When BaCr₂P₂ [I4/mmm, #139] is calculated with r2SCAN, the magnetization M is 0.0 μB per atom. When BaAl2Ge2 [I4/mmm] is calculated with PBE, the magnetization M is 0.0 μB per atom. We ran r2SCAN on Li₆Zn₅O₈ [F222, #22] and found that its density is 4.27 g cm⁻³, its E_hull (compound itself excluded from the hull) is 93 meV/atom and its E_coh per atom is 3.80 eV atom⁻¹. We ran r2SCAN+rVV10 on Y₂CuGaTe₄ [R3m, #160] and found that its computed bandgap energy is 0.2 eV. When Mo₃S₄ [Pbam, #55] is calculated with r2SCAN, the magnetization M is 0.0 μB per atom. When MnCuZn₂Sb₂ [P-4m2, #115] is calculated with r2SCAN, the largest site-resolved magnetic moment is 3.54 μB, the μ0M is 0.00 T, the Fermi-level spin polarization magnitude is 0.0 % and the lowest energy among non-FM spin configurations, referenced to FM is -6 meV per magnetic atom. When KCoPt₃O₈ [R-3m, #166] is calculated with r2SCAN, the B0 is 52 GPa. We ran HSEsol on Zr3Te2S2Cl4 [P2] and found that its computed minimum direct energy gap is 0.74 eV, its density is 3.89 g cm⁻³ and its E_hull (compound itself excluded from the hull) is 40 meV/atom.